Computed values

OH-terminated α-cristobalite SiO$_{2}$(101) with 4.9 single Si-OH groups per nm², band of the Mo-O stretch of O bonded to Mo and Si (mixed with the Si-O stretch of O bonded to Mo and Si; bend of OH bonded to Si; one mode per cell) at the reacting site after the step O-H* + MoCl5 → O-MoCl4* + HCl, 1.6 nm² cell by r²SCAN+rVV10 (remark: the product may have lower forms) -> mean length of the stretching bonds 1.790 Å, Cartesian force constant between the bond's two atoms (along the bond) 28.7 eV/Å², share of the named motion in the band 34 %